When bulk InP (F-43m) in which 3.7% of the phosphorus sites are occupied by oxygen (impurity density 7.3×10²⁰ cm⁻³) (neutral dopant in a periodic supercell, lattice parameters fixed at undoped r2SCAN+rVV10 values, -43m site symmetry) is calculated with DFT (r2SCAN) (remark: not checked against measurements), the interatomic distance from O averaged over its first nearest neighbors (1NN) is 2.318 angstrom, the shift of O away from its nominal lattice site is 0.00 angstrom and the average distance from the original host atom to its nearest neighbors before substitution is 2.549 angstrom.